ZrIn2N3 (space group Immm) by PW91 (remark: doubtful: it includes the strain energy of another functional's geometry) => E_mix (ref. ZrN and InN, both Fm-3m) 178.6 meV atom⁻¹